Computed values

compound	symmetry	system	experimental value	method	calculated electronic band gap [eV]
Li₃AgCl₄	No. 160	-	-	DFT-HSE06	4.18
CsZnI₃	No. 36	at p = 3 GPa	-	MS-B86bl	3.18
SrO	No. 129	-	SrO (Fm-3m): band gap 5.8 eV	DFT-HSE06	5.00
LuNbO₄	No. 12	-	-	HSE12	5.38